DFT results

C15 Ni2La was studied in DFT (r2SCAN), where its square root of the Fermi-surface average of v_F² equals 4.22 10⁵ m/s, its a-axis plasma energy ħω_p equals 3.67 eV, its b-axis plasma frequency equals 3.67 eV and its c-axis plasma frequency equals 3.67 eV.
Within DFT (r2SCAN), ZnRh2Ca2 (space group Immm, no. 71) is found to have a square root of the Fermi-surface average of v_F² of 5.57 10⁵ m/s, an a-axis plasma energy ħω_p of 4.16 eV, a b-axis plasma frequency of 4.78 eV and a c-axis plasma frequency of 3.01 eV.
Ir2Pd (space group P-3m1) was studied in DFT (r2SCAN), where its square root of the Fermi-surface average of v_F² equals 5.22 10⁵ m/s, its a-axis plasma energy ħω_p equals 8.13 eV, its b-axis plasma frequency equals 8.13 eV and its c-axis plasma frequency equals 7.22 eV.
Within DFT (r2SCAN), h-Al2Ti is found to have a square root of the Fermi-surface average of v_F² of 4.55 10⁵ m/s, an a-axis plasma energy ħω_p of 3.47 eV, a b-axis plasma frequency of 4.07 eV and a c-axis plasma frequency of 3.00 eV.
Within DFT (r2SCAN), MnIr8 (space group I4/mmm) is found to have a square root of the Fermi-surface average of v_F² of 4.81 10⁵ m/s, an a-axis plasma energy ħω_p of 5.62 eV, a b-axis plasma frequency of 5.62 eV and a c-axis plasma frequency of 5.87 eV.
Within DFT (r2SCAN), Rh5Si3 (space group Pbam, no. 55) is found to have a square root of the Fermi-surface average of v_F² of 2.72 10⁵ m/s, an a-axis plasma energy ħω_p of 3.03 eV, a b-axis plasma frequency of 2.12 eV and a c-axis plasma frequency of 3.00 eV.
NiAs-type IrSn (space group P63/mmc) was studied in DFT (r2SCAN), where its square root of the Fermi-surface average of v_F² equals 9.18 10⁵ m/s, its a-axis plasma energy ħω_p equals 6.91 eV, its b-axis plasma frequency equals 6.91 eV and its c-axis plasma frequency equals 5.32 eV.
Al5Co6Ta (space group Cmmm, no. 65) was studied in DFT (r2SCAN), where its square root of the Fermi-surface average of v_F² equals 4.57 10⁵ m/s, its a-axis plasma energy ħω_p equals 4.65 eV, its b-axis plasma frequency equals 4.33 eV and its c-axis plasma frequency equals 1.73 eV.
Within DFT (r2SCAN), Rh4Mn (space group I4/m, no. 87) is found to have a square root of the Fermi-surface average of v_F² of 2.58 10⁵ m/s, an a-axis plasma energy ħω_p of 3.66 eV, a b-axis plasma frequency of 3.66 eV and a c-axis plasma frequency of 4.13 eV.
Within DFT (r2SCAN), Al3CoZr2 (space group R-3m, no. 166) is found to have a square root of the Fermi-surface average of v_F² of 2.83 10⁵ m/s, an a-axis plasma energy ħω_p of 2.32 eV, a b-axis plasma frequency of 2.32 eV and a c-axis plasma frequency of 2.97 eV.
Within DFT (r2SCAN), Al9Co2Rb (space group P6/mmm, no. 191) is found to have a square root of the Fermi-surface average of v_F² of 5.30 10⁵ m/s, an a-axis plasma energy ħω_p of 2.69 eV, a b-axis plasma frequency of 2.69 eV and a c-axis plasma frequency of 4.57 eV.
Within DFT (r2SCAN), MnIr2Si (space group I4/mmm, no. 139) is found to have a square root of the Fermi-surface average of v_F² of 4.65 10⁵ m/s, an a-axis plasma energy ħω_p of 2.98 eV, a b-axis plasma frequency of 2.98 eV and a c-axis plasma frequency of 4.20 eV.
Within DFT (r2SCAN), Rh5NiTa2 (space group Pbam, no. 55) is found to have a square root of the Fermi-surface average of v_F² of 3.56 10⁵ m/s, an a-axis plasma energy ħω_p of 3.98 eV, a b-axis plasma frequency of 3.76 eV and a c-axis plasma frequency of 3.85 eV.
Al5Ba (space group P6/mmm, no. 191) was studied in DFT (r2SCAN), where its square root of the Fermi-surface average of v_F² equals 8.02 10⁵ m/s, its a-axis plasma energy ħω_p equals 5.23 eV, its b-axis plasma frequency equals 5.23 eV and its c-axis plasma frequency equals 6.77 eV.
Tb2Co2Ni15 (space group R-3m) was studied in DFT (r2SCAN), where its square root of the Fermi-surface average of v_F² equals 2.09 10⁵ m/s, its a-axis plasma energy ħω_p equals 3.09 eV, its b-axis plasma frequency equals 3.09 eV and its c-axis plasma frequency equals 3.07 eV.
Within DFT (r2SCAN), Al3Cu2Na (space group P6/mmm, no. 191) is found to have a square root of the Fermi-surface average of v_F² of 7.43 10⁵ m/s, an a-axis plasma energy ħω_p of 5.49 eV, a b-axis plasma frequency of 5.49 eV and a c-axis plasma frequency of 6.25 eV.
Within DFT (r2SCAN), MoIr3 (space group P63/mmc) is found to have a square root of the Fermi-surface average of v_F² of 5.50 10⁵ m/s, an a-axis plasma energy ħω_p of 5.50 eV, a b-axis plasma frequency of 5.50 eV and a c-axis plasma frequency of 5.80 eV.
Mo2W3Nb2 (space group I4/mmm, no. 139) was studied in DFT (r2SCAN), where its square root of the Fermi-surface average of v_F² equals 8.03 10⁵ m/s, its a-axis plasma energy ħω_p equals 7.16 eV, its b-axis plasma frequency equals 7.16 eV and its c-axis plasma frequency equals 6.04 eV.
Al3Ta2 (space group C2/m, no. 12) was studied in DFT (r2SCAN), where its square root of the Fermi-surface average of v_F² equals 5.15 10⁵ m/s, its a-axis plasma energy ħω_p equals 4.55 eV, its b-axis plasma frequency equals 4.41 eV and its c-axis plasma frequency equals 4.00 eV.
TbNi2In (space group Pmma) was studied in DFT (r2SCAN), where its square root of the Fermi-surface average of v_F² equals 4.29 10⁵ m/s, its a-axis plasma energy ħω_p equals 4.10 eV, its b-axis plasma frequency equals 4.29 eV and its c-axis plasma frequency equals 3.53 eV.
Within DFT (r2SCAN), Mo5Ge3 (space group I4/mcm, no. 140) is found to have a square root of the Fermi-surface average of v_F² of 3.21 10⁵ m/s, an a-axis plasma energy ħω_p of 2.98 eV, a b-axis plasma frequency of 2.98 eV and a c-axis plasma frequency of 3.34 eV.
Within DFT (r2SCAN), AlCo2Gd2 (space group Immm, no. 71) is found to have a square root of the Fermi-surface average of v_F² of 3.44 10⁵ m/s, an a-axis plasma energy ħω_p of 4.18 eV, a b-axis plasma frequency of 3.50 eV and a c-axis plasma frequency of 2.63 eV.
Al4MgLa (space group F-43m, no. 216) was studied in DFT (r2SCAN), where its square root of the Fermi-surface average of v_F² equals 3.21 10⁵ m/s, its a-axis plasma energy ħω_p equals 3.88 eV, its b-axis plasma frequency equals 3.88 eV and its c-axis plasma frequency equals 3.88 eV.
ThNi2 (space group P6/mmm) was studied in DFT (r2SCAN), where its square root of the Fermi-surface average of v_F² equals 3.66 10⁵ m/s, its a-axis plasma energy ħω_p equals 4.53 eV, its b-axis plasma frequency equals 4.53 eV and its c-axis plasma frequency equals 4.79 eV.
Within DFT (r2SCAN), YCu2Al5 (space group Immm) is found to have a square root of the Fermi-surface average of v_F² of 7.47 10⁵ m/s, an a-axis plasma energy ħω_p of 5.33 eV, a b-axis plasma frequency of 4.26 eV and a c-axis plasma frequency of 4.69 eV.
Within DFT (r2SCAN), Al2Cu3Sc (space group P6_3/mmc, no. 194) is found to have a square root of the Fermi-surface average of v_F² of 6.89 10⁵ m/s, an a-axis plasma energy ħω_p of 5.46 eV, a b-axis plasma frequency of 5.46 eV and a c-axis plasma frequency of 2.75 eV.
Within DFT (r2SCAN), Ni2Si (space group Pnma) is found to have a square root of the Fermi-surface average of v_F² of 3.97 10⁵ m/s, an a-axis plasma energy ħω_p of 4.47 eV, a b-axis plasma frequency of 4.51 eV and a c-axis plasma frequency of 4.16 eV.
Within DFT (r2SCAN), Ga3Ni4Ge (space group R3, no. 146) is found to have a square root of the Fermi-surface average of v_F² of 5.78 10⁵ m/s, an a-axis plasma energy ħω_p of 4.09 eV, a b-axis plasma frequency of 4.09 eV and a c-axis plasma frequency of 4.26 eV.
Within DFT (r2SCAN), Al9La3Li2 (space group Immm, no. 71) is found to have a square root of the Fermi-surface average of v_F² of 4.55 10⁵ m/s, an a-axis plasma energy ħω_p of 2.51 eV, a b-axis plasma frequency of 3.27 eV and a c-axis plasma frequency of 3.00 eV.
PtCu2Zn (space group P4/mmm) was studied in DFT (r2SCAN), where its square root of the Fermi-surface average of v_F² equals 10.68 10⁵ m/s, its a-axis plasma energy ħω_p equals 7.36 eV, its b-axis plasma frequency equals 7.36 eV and its c-axis plasma frequency equals 4.89 eV.
Within DFT (r2SCAN), Co7Fe3 (space group P4/mmm, no. 123) is found to have a square root of the Fermi-surface average of v_F² of 5.07 10⁵ m/s, an a-axis plasma energy ħω_p of 6.91 eV, a b-axis plasma frequency of 6.91 eV and a c-axis plasma frequency of 6.88 eV.
ThCu2Al5 (space group Immm) was studied in DFT (r2SCAN), where its square root of the Fermi-surface average of v_F² equals 6.12 10⁵ m/s, its a-axis plasma energy ħω_p equals 4.45 eV, its b-axis plasma frequency equals 4.09 eV and its c-axis plasma frequency equals 4.40 eV.